Simulation summary

SCAN run on PbSn5Te6 [No. 12], (010)-oriented surface, 13.4 Å film finished: ionisation energy = 4.61 eV
r2SCAN meta-GGA run on RbCoBiCl6 [No. 149], (11-20)-oriented surface, 10.0 Å film finished: ionisation energy = 6.02 eV
r2SCAN+D4 run on In2STe2 [No. 44], (100)-oriented surface, 6.5 Å film finished: ionisation energy = 5.74 eV
DFT (PBEsol) run on Na3Ba3AsSb2, slab cut parallel to the (10-10) plane, about 7 Å thick (on the ordered crystal's own axes) finished: ionisation energy = 2.96 eV